Simulation summary

r2SCAN ΔSCF on r2SCAN+rVV10 geometries run on clean W(110), Cl atom (in Cl2MoO; bonded to Mo, and to 2 W of the surface) of the adsorbed product of the step MoO2Cl2 → MoOCl2* + O*, coverage 0.88 per nm² (remark: its lab check passed, but had no case like this; the product may have lower forms) finished: BE(Cl 2p3/2) relative to the Fermi edge with single-line experimental calibration = 198.97 eV
scalar-relativistic ωB97M-V run on isolated neutral Si–Nb diatomic system, lowest electronic state found, head-on collision, by centre-of-mass energy (remark: not checked against measurements) finished: classical turning point at 1 eV = 1.750 Å, classical turning point at 3 eV = 1.666 Å, classical turning point at 10 eV = 1.497 Å, classical turning point at 30 eV = 1.277 Å, classical turning point at 100 eV = 1.015 Å, classical turning point at 300 eV = 0.757 Å
HSE06 on r2SCAN geometries run on Si (Fd-3m) substitutionally doped with 1.5×10²¹ cm⁻³ Ga (3.12 at.%), periodic array of neutral dopants, at the undoped r2SCAN lattice, no spin-orbit coupling (remark: this method missed its lab check) finished: conductivity effective mass of the undoped host with the same number of holes in the rigid-band model = 0.394 m₀, bare plasma frequency ω_p of the pristine host under rigid-band p-type doping to the same carrier density = 2.33 eV
ωB97M-V//ωB97X-D3(BJ) run on dissociative (e,2e) reaction of gas-phase SOCl2 leading to neutral SOCl and the Cl⁺ ion (remark: not checked against measurements) finished: 0 K thermochemical limit for the reaction = 15.15 eV
rev-vdW-DF2 run on TS for inward diffusion of N at Ru(0001), 1.7 N atoms/nm², between its most stable site on the surface and that up to 2.15 Å deep finished: N local-mode frequency, lower of two normal to the migration path, host frozen = 523 1/cm, N local vibrational mode (LVM) frequency, higher of two normal to the migration path, host frozen = 801 1/cm
HISS run on beta-Si3N4 in P63/m, C on N's site, on the N site with 3 Si neighbours at a mean 1.73 Å, net spin 1 μB at charge 0 and 0 μB at charge -1, in a metastable form at charge -1 (remark: such values missed their lab check) finished: relaxation energy in charge state 0, from the equilibrium geometry of charge state -1 = 0.89 eV, S (q = 0, from the q = -1 geometry) = 11, effective harmonic phonon energy of the q = 0 potential energy curve in the 0/-1 configuration coordinate diagram = 77 meV, relaxation energy in charge state -1, from the equilibrium geometry of charge state 0 = 0.91 eV, S (q = -1, from the q = 0 geometry) = 10, effective harmonic phonon energy of the q = -1 potential energy curve in the 0/-1 configuration coordinate diagram = 81 meV
ωB97M-V//ωB97X-D3(BJ) run on gaseous InBr3, name: indium tribromide finished: Br 4p contribution to the orbital from which the electron is removed in vertical ionisation = 99 %, RMS radius of the orbital vacated by vertical ionization = 1.8 Å
HISS + transition-state theory with r2SCAN prefactors run on oxygen vacancy in amorphous In–Ga–Zn–O (In:Ga:Zn = 4:2:3), 168-atom sample no. 4 (remark: a learned potential made the glass; not checked against measurements) finished: Arrhenius activation energy of the defect diffusivity (q = +2, 100–400 °C) = 1.30 eV, log10 of the diffusion pre-exponential factor D_0 in cm²/s, charge state +2, 100 to 400 °C = -1.8